With GGA-PBEsol, we obtain for a (101) film of Mg5Zr4 (about 8 Å thick ({103} on the underlying tetragonal axes), with In for the outermost Mg) a N(E) within ~0.2 eV of EF of 0.857 states/eV per atom.
With r²SCAN, we obtain for a (100) film of BaFeSi3 (slab thickness of about 8 Å, indexed in the ordered cell, Fe atoms nearest the surface replaced with Co) a N(E) within ~0.2 eV of EF of 0.676 states/eV per atom.
Calculations on the (100) surface of Sr2Pt4Si3 (I-4m2) (4.1 Å film) with HSE yield a N(E) within ~0.2 eV of EF of 0.365 states/eV per atom.
Calculations on the (10-10) facet of NO2Zr8 (P-3m1, No. 164) (11.7 Å slab) with HSE yield a N(E) within ~0.2 eV of EF of 0.613 states/eV per atom.
With r²SCAN, we obtain for the (100) surface of MnPdP (P4/nmm) (3.6 Å film) (remark: doubtful) a N(E) within ~0.2 eV of EF of 0.417 states/eV per atom.
With r²SCAN, we obtain for the (100) facet of CTi3 (Immm, No. 71) (9.1 Å slab) a N(E) within ~0.2 eV of EF of 0.780 states/eV per atom.
With HSE12s, we obtain for the (110) surface of CrFeSb4 (P2/m) (11.1 Å film) a N(E) within ~0.2 eV of EF of 0.194 states/eV per atom, a spin polarization near EF of 66.43 % and a largest on-site spin moment of 3.913 Bohr magnetons.
Calculations on a (110) film of Zr3Fe2Cu (about 9 Å thick, with Zn for the outermost Cu) with GGA-PBEsol yield a N(E) within ~0.2 eV of EF of 0.819 states/eV per atom.
Calculations on the (101) facet of Mo5TaV4 (P4/mmm, No. 123) (9.0 Å slab) with GGA-PBEsol yield a N(E) within ~0.2 eV of EF of 0.927 states/eV per atom.
With r²SCAN, we obtain for Ag3Cu7 (Pmmm, No. 47) a N(E) within ~0.2 eV of EF of 0.291 states/eV per atom.
With GGA-PBEsol, we obtain for the (101) facet of NbSi2Zr2 (P4/mbm, No. 127) (11.4 Å slab) a N(E) within ~0.2 eV of EF of 0.608 states/eV per atom.
Calculations on the (001) facet of Mo5Ta6W (Immm, No. 71) (6.8 Å slab) with HSE yield a N(E) within ~0.2 eV of EF of 0.859 states/eV per atom.
With HSE, we obtain for a (101) film of Ga10La2Pd (slab thickness of about 13 Å, indexed in the ordered cell, Ga atoms nearest the surface replaced with In) a N(E) within ~0.2 eV of EF of 0.258 states/eV per atom.
Calculations on MoTa3W2 (P3m1, No. 156) with r²SCAN+SOC yield a N(E) within ~0.2 eV of EF of 0.844 states/eV per atom.
Calculations on the (100) facet of HfPtRuSi2 (I-4m2, No. 119) (3.9 Å slab) with HSE (remark: doubtful) yield a N(E) within ~0.2 eV of EF of 0.279 states/eV per atom.
Calculations on the (100) surface of WVO4 (P-421m) (9.4 Å film) with GGA-PBEsol (remark: doubtful: the cell isn't fully relaxed) yield a N(E) within ~0.2 eV of EF of 0.381 states/eV per atom.
Calculations on the (110) facet of Cu2RuSc8 (C2/m, No. 12) (8.9 Å slab) with r²SCAN yield a N(E) within ~0.2 eV of EF of 1.064 states/eV per atom.
Calculations on the (100) facet of Mg2Pd3Pt (Cmmm, No. 65) (6.0 Å slab) with v2-sregTM yield a N(E) within ~0.2 eV of EF of 0.654 states/eV per atom.
With HISS, we obtain for the (110) facet of Ga2Pd6Sc (C2/m, No. 12) (7.7 Å slab) a N(E) within ~0.2 eV of EF of 0.388 states/eV per atom.
With r²SCAN, we obtain for the (001) facet of PuSb (Fm-3m, No. 225) (15.4 Å slab) a N(E) within ~0.2 eV of EF of 1.169 states/eV per atom, a spin polarization near EF of 94.59 % and a largest on-site spin moment of 5.140 Bohr magnetons.
With HSE, we obtain for the (100) facet of Ba2CaSr6 (C2/m, No. 12) (12.5 Å slab) (remark: doubtful) a N(E) within ~0.2 eV of EF of 1.208 states/eV per atom.
With OFR2, we obtain for CGaZr2 (R-3m, No. 166) a N(E) within ~0.2 eV of EF of 0.334 states/eV per atom and an avg. Fermi velocity vF of 5.237 10⁵ m/s.
With r²SCAN+SOC, we obtain for the (110) facet of In2Pd8Zn (C2/m, No. 12) (11.7 Å slab) a N(E) within ~0.2 eV of EF of 0.398 states/eV per atom.
With HSE, we obtain for Al3Zr2 (P4/m, No. 83) a N(E) within ~0.2 eV of EF of 0.424 states/eV per atom.
With r²SCAN, we obtain for the (100) facet of AgLa2Sn2 (P4/mbm, No. 127) (15.2 Å slab) a N(E) within ~0.2 eV of EF of 0.646 states/eV per atom.
With GGA-PBEsol, we obtain for the (10-10) facet of As2SSc3 (P-3m1, No. 164) (16.3 Å slab) a N(E) within ~0.2 eV of EF of 0.597 states/eV per atom.
With r²SCAN, we obtain for Hf3RuZn2 (P4/mmm, No. 123) a N(E) within ~0.2 eV of EF of 0.289 states/eV per atom.
Calculations on the (101) facet of FeTi2 (I4/mmm, No. 139) (8.4 Å slab) with r²SCAN+rVV10 yield a N(E) within ~0.2 eV of EF of 0.864 states/eV per atom.
Calculations on AgSn4 (P4/nbm, No. 125) with GGA-PBEsol (remark: doubtful) yield a N(E) within ~0.2 eV of EF of 0.432 states/eV per atom.
Calculations on a (110) film of AlGaPtSc (film thickness ~12 Å, plane indexed on the ordered lattice) with rev-vdW-DF2 yield a N(E) within ~0.2 eV of EF of 0.532 states/eV per atom.
Calculations on the (100) facet of InLa2Rh2 (P4/mbm, No. 127) (11.4 Å slab) with optB88-vdW yield a N(E) within ~0.2 eV of EF of 0.627 states/eV per atom.
Calculations on the (110) facet of CoFeNi4 (Pmm2, No. 25) (6.0 Å slab) with r²SCAN+rVV10 yield a N(E) within ~0.2 eV of EF of 0.862 states/eV per atom and a largest on-site spin moment of 3.192 Bohr magnetons.